Computed values

compound & symmetry & theory & remark & top optical phonon [cm⁻¹] \\
\hline
DyPtSb (dysprosium platinum antimonide) & F-43m & r2SCAN meta-GGA & without LO-TO splitting & 152 \\
Cu2ZnO4 & R3m & r2SCAN meta-GGA & without LO-TO splitting & 648 \\
AgGaGeSe4 & I-4 & r2SCAN+rVV10 & without LO-TO splitting & 279 \\
Ag7CuF12 (silver copper fluoride) & R-3 & r2SCAN meta-GGA & has imaginary modes; without LO-TO splitting & 437 \\
Ba4Zr3TiO12 & I4mm & r2SCAN meta-GGA & has imaginary modes; without LO-TO splitting & 792 \\
SrLaAlS4 (strontium lanthanum aluminum sulfide) & P2_1/m & r2SCAN meta-GGA & has imaginary modes; without LO-TO splitting & 491 \\
LiNdGeO4 & Pbcn & r2SCAN meta-GGA & without LO-TO splitting & 770 \\
Ba3Se4I2 & C2/c & r2SCAN+rVV10 & without LO-TO splitting & 262 \\